{"compound": "2H-MoS2", "space_group": "P63/mmc", "system": "F on S's site next to P on S's site, 2H polytype, at the measured lattice, charge 0", "method": "r2SCAN meta-GGA", "Bader effective charge of an individual S atom at a distance of 5.6 Å from the defect center [e]": -0.61}